SnHg₂Cs₂Cl₄ in I4/mmm, tetragonal by r2SCAN+rVV10 -> E_f -1.43 eV per atom
InEr₃Na₄O₈ in R3̄m, rhombohedral by r2SCAN meta-GGA -> E_f -2.79 eV per atom
PtRuMnV in Pmmm, orthorhombic by r2SCAN meta-GGA -> E_f -0.41 eV per atom
Ba2MnPd3Sb4 in P-4m2 by r2SCAN+rVV10 -> E_f -0.84 eV per atom
Ni₂Fe₃ in R3̄m, rhombohedral by r2SCAN meta-GGA -> E_f 0.02 eV per atom
PdLaSi₃ in I4mm, tetragonal by r2SCAN meta-GGA -> E_f -0.73 eV per atom
Pt₂PdTe₂ in P1̄, triclinic by r2SCAN meta-GGA -> E_f -0.22 eV per atom
IrSnRhO₆ in P4₂nm, tetragonal by r2SCAN meta-GGA -> E_f -1.21 eV per atom
ordered YMg₀.₇₅Zn₀.₂₅ in P4/mmm, tetragonal by r2SCAN meta-GGA -> E_f -0.18 eV per atom
WVNbTi in F4̄3m, cubic by r2SCAN meta-GGA -> E_f 0.01 eV per atom
C14 Laves phase Au₂K by r2SCAN meta-GGA -> E_f -0.34 eV per atom
Fr₂AsOF₅ in I4mm, tetragonal by r2SCAN meta-GGA -> E_f -2.52 eV per atom
Sc₄Si₂N in I4/mmm, tetragonal by r2SCAN meta-GGA -> E_f -1.11 eV per atom
Hf4CoGa in I422 by r2SCAN meta-GGA -> E_f -0.28 eV per atom
Mn3NiAs2 in Pmc21 by r2SCAN meta-GGA -> E_f -0.39 eV per atom
Ga₂Cu₄MnSc in P4/mmm, tetragonal by r2SCAN meta-GGA -> E_f -0.25 eV per atom
InAg₂Y₈ in C2/m, monoclinic by r2SCAN meta-GGA -> E_f -0.22 eV per atom
KPH₄ in Cmcm, orthorhombic by r2SCAN meta-GGA -> E_f -0.20 eV per atom
Pd₃ZrLa₂Ge₄ in P4̄m2, tetragonal by r2SCAN meta-GGA -> E_f -0.88 eV per atom
Zn₃Pd₂Ba₄ in C2/m, monoclinic by r2SCAN meta-GGA -> E_f -0.37 eV per atom
PtCo₂Se₆ in C2/m, monoclinic by r2SCAN+rVV10 -> E_f -0.31 eV per atom
K2TlPaTe4 in P2/m by r2SCAN+rVV10 -> E_f -1.02 eV per atom
RuVLiSi in F4̄3m, cubic by r2SCAN meta-GGA -> E_f -0.54 eV per atom
Hg₂GeS₄ in I4̄, tetragonal by r2SCAN meta-GGA -> E_f -0.30 eV per atom